Computed values

triclinic ordered GaSe0.75S1.25 (space group No. 1), -2.4% biaxial strain in the (001) plane by DD-RSH-CAM -> theoretical band gap 2.18 eV